First-principles data

Si: silicon with 2 Al and 1 P added, and 4 Si removed, in charge state −2, structure 3bbe54 | DFT (r2SCAN) | energy from the start: -0.30 eV